FeMoO4F (P4/nmm)
functional: r2SCAN+U
electrons per atom (filled shells, F 2p): 5.7
band centre from the valence band top (filled shells, F 2p): -3.18 eV

Hg3MoTe2F6 (C2/m)
functional: r2SCAN+U+rVV10
field gradient Vzz (Mo): -15.0 ×10²¹ V/m²
field gradient's asymmetry (Mo): 0.09
quadrupole coupling size (Mo): 7.96 MHz
highest NQR line (Mo): 2.39 MHz
field gradient Vzz (Te): -17.8 ×10²¹ V/m²
field gradient's asymmetry (Te): 0.55